Simulation summary

With r²SCAN+D3(BJ), we obtain for GaInTe₂ (P3m1, trigonal) (+1.2% biaxial strain in the (0001) plane) a volume of 34 Å³/atom. With DFT-r2SCAN, we obtain for BeCs₄P₂ (R-3m, rhombohedral) a volume of 41 Å³/atom. Calculations on Ga₂ZnAuSr (I-4m2, tetragonal) with r²SCAN+SOC yield a density of states within about 0.2 eV of the Fermi level of 0.401 states/eV per atom. Calculations on ZrLi₂RbCsSe₄ (P2, monoclinic) with DFT-HSE06 (remark: without LO-TO splitting) yield a highest zone-center phonon frequency of 396 cm-1. With PET-MAD-S 1.6 (machine-learned potential), we obtain for VZrTi₂Ge₂ (P-4m2, tetragonal) a formation energy of -0.5 eV/atom. With PET-MAD-S 1.6 (machine-learned potential), we obtain for Bi₃GaHf₂ (P-4m2, tetragonal) (-3% biaxial strain in the (001) plane) (remark: without LO-TO splitting) a highest zone-center phonon frequency of 192 cm-1. Calculations on Sn₃Si₅ (R3m, rhombohedral) (at 2 GPa) with HSEsol yield a volume of 24 Å³/atom. Calculations on TaNb₂ (C2/m, monoclinic) (+1% uniaxial strain along [100]) with r²SCAN+SOC yield a density of states within about 0.2 eV of the Fermi level of 1.393 states/eV per atom, a mean Fermi velocity of 4.657 10⁵ m/s, an energy relative to the unstrained cell of 0.827 meV/atom and a uniaxial stress, positive in tension of 1.360 GPa.